tetragonal Pd2Ge (space group I4/mmm) by HISS -> electronic density of states near the Fermi level (within about 0.4 eV) 0.246 states/eV per atom
K4CdBr6 (space group R-3c), neutral Cd vacancy, 44-atom cell by DFT-HSE06 -> calculated largest E_g near the Fermi energy 4.033 eV, M_tot per cell 2 Bohr magnetons, maximum spin magnetic moment on a single atom 0.216 Bohr magnetons
cubic RuCo2Al (space group Fm-3m), (110) slab, 6.1 Å film by DFT-PBEsol -> net spin moment 0.88 μB per atom
trigonal Hf3Pt2S3Se7 (space group P3m1), v_Pt× (next to 6 S), 45-atom cell, from the pure elements by r2SCAN+D3(BJ) -> formation energy 4.90 eV
HfNbWC3 (space group P3m1), (11-20) surface, 6.3 Å film by DFT-PBEsol -> surface energy σ 3.23 J/m2
hexagonal Pd6CdGa (space group P-6m2) by PET-MAD-S 1.6 (machine-learned potential) -> cell volume per atom 15.4 Å³/atom
hexagonal UOs2 (space group P6_3/mmc), (10-10) slab, 9.3 Å film by DFT-PBEsol -> electron work function 4.11 eV
monoclinic Sn3S4Se2 (space group C2/m), 2D sheet, 2 layers by HSE06@PBE -> ionization potential (IP) 6.63 eV
HfNbNiSi2 (space group C2/m) by DFT-r2SCAN -> lattice parameter a 9.493 angstrom, cell length b 3.819 angstrom, length of lattice vector c 9.279 angstrom, density 8.668 g cm⁻³, average nearest-neighbor distance 2.413 angstrom, β (conventional cell) 118.4 °
InSbCl6 (space group P312), neutral He interstitial, 24-atom cell, from the pure elements by rVV10 -> formation energy 0.19 eV
TaNb11, (001)-cut slab, about 15 Å thick, with W for the outermost Nb by DFT-r2SCAN -> electron work function 4.01 eV
tetragonal Ba3Ga2 (space group P4/mbm), v_Ba× (4-fold site), 30-atom cell, Ba-rich by DFT-r2SCAN -> formation energy 1.11 eV
orthorhombic Fe2CoNi3 (space group Cmmm), v_Co×, 36-atom cell, from the pure elements by DFT-PBEsol -> formation energy 1.86 eV
La6NSe3S2 (space group C2/m), neutral S interstitial, 36-atom cell by HSEsol -> electronic density of states near the Fermi level (within about 0.4 eV) 0.307 states/eV per atom
tetragonal YFe2GeP (space group I4mm), (100) slab, 5.8 Å film by DFT-HSE06 (remark: doubtful: it includes the strain energy of another functional's geometry) -> surface energy σ 0.92 J/m2
monoclinic In3AlN2As2 (space group Pm), As_In× (site 2 of 6), 32-atom cell, from the pure elements by DFT (LDA) (remark: doubtful: it includes the strain energy of another functional's geometry) -> formation energy 0.88 eV
rhombohedral BaSrTi2O6 (space group R3m) by DFT (LDA) -> cell volume per atom 11.9 Å³/atom
tetragonal Ti6Ga2C (space group P4/mmm), Nb_Ti (12-fold site), 1 in 24 by HISS -> electronic density of states near the Fermi level (within about 0.4 eV) 0.604 states/eV per atom
Zr2Sn (space group P63/mmc), (11-20) surface, 10.0 Å film by MS-B86bl (remark: doubtful) -> electronic density of states near the Fermi level (within about 0.2 eV) 0.725 states/eV per atom
Mn2SnS6 (space group C2/m), neutral S vacancy (next to 3 Mn), 27-atom cell by BEEF-vdW (remark: doubtful: the moment doesn't fit the electron count, so bands are partly filled on this k-mesh) -> calculated energy separation between the highest filled and lowest empty states 0.000 eV
tetragonal MnFeCu2Te4 (space group P-42m) by DFT-r2SCAN (remark: not the ground state; doubtful) -> formation enthalpy -0.18 eV atom⁻¹
Ga2BAs2Sb (space group Imm2), (100) surface, 3.9 Å film by HSEsol+SOC -> conduction band minimum below the vacuum level 3.61 eV
orthorhombic TaFeSi (space group Pnma), (100) slab, 12.2 Å film by DFT-r2SCAN (remark: doubtful) -> electronic density of states near the Fermi level (within about 0.2 eV) 0.532 states/eV per atom, degree of spin polarisation around E_F -0.07 %, maximum spin magnetic moment on a single atom 2.693 Bohr magnetons
orthorhombic NbRuAu (space group Cmcm), v_Au×, 36-atom cell, from the pure elements by DFT-r2SCAN -> formation energy 0.84 eV
epsilon-MoO3, Bi_Mo, 1 in 8 by rVV10 (remark: doubtful) -> calculated largest E_g near the Fermi energy 0.727 eV [lab value: undoped MoO3 (Pnma): band gap = 2.9 eV (crystalline)]
YCo2Ni2Sn6 (space group Fmm2) by DFT-r2SCAN -> formation enthalpy -0.20 eV atom⁻¹
monoclinic Ti2W2C3 (space group C2/m), (001) slab, 15.4 Å film by DFT-PBEsol -> electron work function 4.12 eV
CrPtNi3 (space group C2/m), (100) surface, 19.0 Å film by v2-sregTM -> electron work function 4.55 eV
tetragonal ordered Mg3In0.5Al0.5 (space group P4/mmm), Ag_Mg (next to 2 Al, 2 In and 8 Mg), 8.33% Ag by DFT-r2SCAN -> electronic density of states near the Fermi level (within about 0.4 eV) 0.403 states/eV per atom
cubic spinel CdIn2O4, Cu_In, 1 in 8 by DFT-HSE06 -> lattice parameter a 9.113 angstrom, mean distance between the dopant and its 6 nearest neighbours 2.039 angstrom, change in average atomic volume -2.513 %
orthorhombic ZnSiO3 (space group Amm2) by DFT-PBEsol -> average electron effective mass 0.41 m_0
Mn2IrN (space group P-6m2), (11-20) surface, 11.9 Å film by HSEsol -> net spin moment 1.99 μB per atom